First-principles data

tetragonal UPTe [I4/mmm] was studied in DFT (LDA), where its electronic density of states near the Fermi level (within about 0.2 eV) equals 2.029 states/eV per atom, its electron spin polarization in an energy window around EF equals 65.38 % and its largest single-site spin moment (m_max) equals 1.192 μB. In the lab, it shows an ordered moment of 1.4 μB (UGeTe type, for U).

MgZrNi [P-62m] was studied in MS0, where its electronic density of states near the Fermi level (within about 0.2 eV) equals 0.830 states/eV per atom.